DFT results

Crystal & Functional & Remark & Result & expt. \\
\hline
ZrSi2-type HfGe$_2$ (010) on top of c-BN (110) & r²SCAN+rVV10 with HSE06 band edges & this method failed a lab check: a barrier's change between two metals on one substrate & barrier height Φ$_{Bn}$ 2.58 eV; barrier height Φ$_{Bp}$ 3.21 eV & - \\
orthorhombic Ru$_5$Si$_3$ (100) on top of rhombohedral Al$_2$O$_3$ (0001) & r²SCAN+rVV10 with HSE06 band edges & this method failed a lab check: a barrier's change between two metals on one substrate & barrier height Φ$_{Bn}$ 4.46 eV; barrier height Φ$_{Bp}$ 3.73 eV & - \\
monolayer MoTe2 on CuZn(110) & r²SCAN+rVV10 with HSE06 band edges & this method failed a lab check: a barrier's change between two contacts, against spectra & barrier height Φ$_{Bn}$ 0.512 eV; barrier height Φ$_{Bp}$ 0.864 eV & - \\
Fm-3m Al(111) on R-3m RbLuS2(10-14) & r²SCAN+rVV10 with HSE06 band edges & this method failed a lab check: a barrier's change between two metals on one substrate & barrier height Φ$_{Bn}$ 0.906 eV; barrier height Φ$_{Bp}$ 2.33 eV & - \\
hexagonal Ti (0001) on top of tetragonal NaMgAs (001) & r²SCAN+rVV10 with HSE06 band edges & this method failed a lab check: a barrier's change between two metals on one substrate & barrier height Φ$_{Bn}$ 0.160 eV; barrier height Φ$_{Bp}$ 1.60 eV & - \\
tetragonal Zr$_2$Si (211) on top of cubic CaO (100), lattice match 2 & r²SCAN+rVV10 with HSE06 band edges & this method failed a lab check: a barrier's change between two metals on one substrate & barrier height Φ$_{Bn}$ 1.55 eV; barrier height Φ$_{Bp}$ 3.76 eV & - \\
film of TaSi$_2$ on ZnS (110) & r²SCAN with HSE06 band edges & this method failed a lab check: a barrier's change between two contacts on one III–V crystal; this method failed a lab check: a barrier's change between two nitrides or other such compounds on Si or Ge & barrier height Φ$_{Bn}$ 1.36 eV; barrier height Φ$_{Bp}$ 2.00 eV & - \\
fcc Co (100) on top of orthorhombic AlGaN$_2$ (010) [wurtzite (10-10)] & r²SCAN+rVV10 with HSE06 band edges & this method failed a lab check: a barrier's change between two metals on one substrate & barrier height Φ$_{Bn}$ 2.07 eV; barrier height Φ$_{Bp}$ 2.32 eV & - \\
I4/mcm CuAl2(110) on P3121 GaAsO4(0001) & r²SCAN+rVV10 with HSE06 band edges & this method failed a lab check: a barrier's change between two metals on one substrate & barrier height Φ$_{Bn}$ 0.369 eV; barrier height Φ$_{Bp}$ 4.94 eV & - \\
HfSiS/PtTe$_2$ monolayer contact & r²SCAN+rVV10 with HSE06 band edges & this method failed a lab check: a barrier's change between two contacts, against spectra & barrier height Φ$_{Bn}$ 0.820 eV; barrier height Φ$_{Bp}$ -0.169 eV & - \\
fcc Al (110) on top of cubic ZnS (110) & r²SCAN+rVV10 with HSE06 band edges & this method failed a lab check: a barrier's change between two metals on one substrate & barrier height Φ$_{Bn}$ 1.20 eV; barrier height Φ$_{Bp}$ 2.21 eV & Al on ZnS: Schottky barrier for electrons 0.8 eV (vacuum-cleaved, photoresponse) \\
orthorhombic Cr$_3$C$_2$ (101) on top of tetragonal GeO$_2$ (110) & r²SCAN+rVV10 with HSE06 band edges & this method failed a lab check: a barrier's change between two metals on one substrate & barrier height Φ$_{Bn}$ 0.102 eV; barrier height Φ$_{Bp}$ 3.65 eV & - \\
Re (0001)/SnO2-terminated BaSnO$_3$ (001) stack & r²SCAN+rVV10 with HSE06 band edges & - & barrier height Φ$_{Bn}$ -0.223 eV & - \\
fcc Pt (111) on top of cubic ZnS (111)A, lattice match 3 & r²SCAN+rVV10 with HSE06 band edges & this method failed a lab check: a barrier's change between two metals on one substrate & barrier height Φ$_{Bn}$ 2.20 eV; barrier height Φ$_{Bp}$ 1.20 eV & Pt on ZnS: Schottky barrier for electrons 1.84 eV (300 K, n-type) \\
orthorhombic PtGe (101) on top of rhombohedral Al$_2$O$_3$ (01-12) & r²SCAN+rVV10 with HSE06 band edges & this method failed a lab check: a barrier's change between two metals on one substrate & barrier height Φ$_{Bn}$ 4.24 eV; barrier height Φ$_{Bp}$ 3.96 eV & - \\
monolayer MoTe2 on Sb(0001) & r²SCAN+rVV10 with HSE06 band edges & this method failed a lab check: a barrier's change between two contacts, against spectra & barrier height Φ$_{Bn}$ 0.341 eV; barrier height Φ$_{Bp}$ 1.03 eV & - \\
α-Ga (001) on top of hexagonal GaN (11-20) & r²SCAN+rVV10 with HSE06 band edges & this method failed a lab check: a barrier's change between two metals on one substrate & barrier height Φ$_{Bn}$ 0.917 eV; barrier height Φ$_{Bp}$ 2.28 eV & - \\
Cmce Ga(001) on P-3m1 SnSe2(0001) & r²SCAN+rVV10 with HSE06 band edges & this method failed a lab check: a barrier's change between two metals on one substrate & barrier height Φ$_{Bn}$ 0.165 eV; barrier height Φ$_{Bp}$ 1.10 eV & - \\
WSi$_2$ (110)/antimonene monolayer contact & r²SCAN+rVV10 with HSE06 band edges & the sheet didn't stay whole; this method failed a lab check: a barrier's change between two contacts, against spectra & barrier height Φ$_{Bn}$ 0.798 eV; barrier height Φ$_{Bp}$ 0.671 eV & - \\
cubic Co$_2$MnSi (110) on top of cubic MgSe (100) & r²SCAN+rVV10 with HSE06 band edges & this method failed a lab check: a barrier's change between two metals on one substrate & barrier height Φ$_{Bn}$ 0.388 eV; barrier height Φ$_{Bp}$ 2.15 eV & - \\
tetragonal Nb$_3$Si$_2$ (100) on top of hexagonal AlN (10-10) & r²SCAN+rVV10 with HSE06 band edges & this method failed a lab check: a barrier's change between two metals on one substrate & barrier height Φ$_{Bn}$ 2.44 eV; barrier height Φ$_{Bp}$ 3.20 eV & - \\
hexagonal TaS$_2$ (0001) on top of hexagonal CdS (10-10) & r²SCAN+rVV10 with HSE06 band edges & this method failed a lab check: a barrier's change between two metals on one substrate & barrier height Φ$_{Bn}$ 1.56 eV; barrier height Φ$_{Bp}$ 0.628 eV & - \\
film of TaSi$_2$ on AlGaAs$_2$ (001) & r²SCAN with HSE06 band edges & this method failed a lab check: a barrier's change between two contacts on one III–V crystal; this method failed a lab check: a barrier's change between two nitrides or other such compounds on Si or Ge & barrier height Φ$_{Bn}$ 0.806 eV; barrier height Φ$_{Bp}$ 0.933 eV & - \\
orthorhombic Cu$_3$Ge (100) on top of trirutile ZnSb$_2$O$_6$ (101) & r²SCAN+rVV10 with HSE06 band edges & this method failed a lab check: a barrier's change between two metals on one substrate & barrier height Φ$_{Bn}$ -0.216 eV; barrier height Φ$_{Bp}$ 3.03 eV & - \\